Simulation summary

Al6AsP3Sb2 in P1 / DFT (PBEsol) (remark: without LO-TO splitting) / highest phonon wavenumber at q = 0 (without LO–TO splitting): 421 cm-1
Cu2ZnSiSe2Te2 in Fmm2, [001] axis strained uniaxially by +1% / r2SCAN meta-GGA (remark: without LO-TO splitting) / highest phonon wavenumber at q = 0 (without LO–TO splitting): 371 cm-1
SrGa2O4 in C2 / DFT (PBEsol) / speed of sound (shear waves, polycrystal): 2.683 km s⁻¹ / Debye temperature from elastic constants: 365.9 K
ordered In0.5Al0.5P in P-4m2, -3% (100) biaxial strain / r2SCAN meta-GGA / minimum optical phonon frequency ω_min at the Γ point (imaginary modes negative): 59.96 cm-1
HgZn4SSe4 in R3m / CAM-B3LYP / c33: 125.0 GPa / c44: 26.14 GPa / Poisson's ratio νH in the Hill approximation: 0.300 / aggregate compressional wave velocity VP: 4.254 km s⁻¹ / speed of sound (shear waves, polycrystal): 2.274 km s⁻¹ / Debye temperature from elastic constants: 263.2 K
ZrTi2Si6 in C222 / PET-MAD-S 1.6 (machine-learned potential) / V/N: 14.9 Å^3/atom
RbKNa4H6 in C2/m / DFT (PBEsol) (remark: doubtful) / hole eff. mass (directional harmonic avg.): 1.528 m₀
CaHfPt2Al in I-4m2 / HSE06 hybrid DFT / DOS near EF (about ±0.2 eV): 0.513 states/eV per atom